DFT results

According to DFT-PBEsol, NaCuF2 (R-3m) has a formation energy from the elements of -1.86 eV/atom.
At the PET-OMat-S (machine-learned potential) level, tetragonal ordered CaSe₀.₅Te₀.₅ (P4/mmm, #123) shows a formation energy from the elements of -1.80 eV/atom.
At the DFT (LDA) level, NaRbTe (F-43m) shows a formation energy from the elements of -0.90 eV/atom.
According to DFT (LDA), orthorhombic MgSe₃Zn₂ (Cmc2₁, #36) (remark: doubtful: it includes the strain energy of another functional's geometry) has a formation energy from the elements of -0.84 eV/atom.
According to PET-MAD-S 1.6 (machine-learned potential), monoclinic Br₃Fr₂I₂Li₃ (C2/m, #12) has a formation energy from the elements of -1.79 eV/atom.
According to optB86b-vdW, orthorhombic AgBaSSe₂Y (Cmcm, #63) (remark: doubtful: it includes the strain energy of another functional's geometry) has a formation energy from the elements of -1.70 eV/atom.
At the MACE-MPA-0 (machine-learned potential) level, trigonal Cu₃Ga₂Ir₄ (P3̄m1, #164) shows a formation energy from the elements of -0.10 eV/atom.
According to DFT-r2SCAN, Sr2Li2MgO2Se2 (I4/mmm) has a formation energy from the elements of -2.30 eV/atom.
According to MS-B86bl, monoclinic ordered HfTe₀.₅Se₀.₅ (Pc, #7) has a formation energy from the elements of -0.86 eV/atom.
At the DFT-HSE06 level, CaZnGa6 (P4/mmm) shows a formation energy from the elements of -0.10 eV/atom.
At the RPA@r2SCAN level, Li2RhO2F (P-3m1) shows a formation energy from the elements of -1.98 eV/atom.
At the DFT-r2SCAN level, orthorhombic La₃NbO₇ (Cmcm, #63) shows a formation energy from the elements of -3.58 eV/atom.
According to DFT-HSE06, tetragonal Fe₂Hf₃Ni (P4/mmm, #123) has a formation energy from the elements of -0.01 eV/atom.
At the DFT-HSE06 level, orthorhombic CdPb₃S₃Se (Pmmm, #47) shows a formation energy from the elements of -0.56 eV/atom.
At the DFT-PBEsol level, Rb2Li2TeSe (Imma) shows a formation energy from the elements of -1.12 eV/atom.
According to DFT (LDA), tetragonal GaNbSc (P4/nmm, #129) (remark: doubtful: it includes the strain energy of another functional's geometry) has a formation energy from the elements of -0.43 eV/atom.
At the DFT-HSE06 level, SrPd2In (P63/mmc) shows a formation energy from the elements of -0.80 eV/atom.
According to DFT-r2SCAN, SrSbPO6 (P312) has a formation energy from the elements of -2.24 eV/atom.
At the optB88-vdW level, Rh2CuAl (P4/mmm) (remark: doubtful: it includes the strain energy of another functional's geometry) shows a formation energy from the elements of -0.51 eV/atom.
According to DFT-r2SCAN, Cu2ZnI3Cl (Cm) has a formation energy from the elements of -0.62 eV/atom.
At the MS-PBEl level, monoclinic AgAu₃Pd₆Sb₂ (Cm, #8) (remark: doubtful: it relaxed to a cell whose proportions differ from the given one's by over 8%) shows a formation energy from the elements of -0.27 eV/atom.
According to DFT-HSE06, NiPtAl2 (Fm-3m) has a formation energy from the elements of -0.94 eV/atom.
At the SCAN level, tetragonal NiPdSi₂Zr (I4̄m2, #119) (remark: doubtful: it includes the strain energy of another functional's geometry) shows a formation energy from the elements of -0.84 eV/atom.
At the DFT-PBEsol level, monoclinic Al₈C₂OS₇ (Cm, #8) shows a formation energy from the elements of -0.89 eV/atom.